First-principles data

CuAgTi4 (P4/mmm) by MACE-MPA-0 (machine-learned potential) → energy of formation -0.09 eV per atom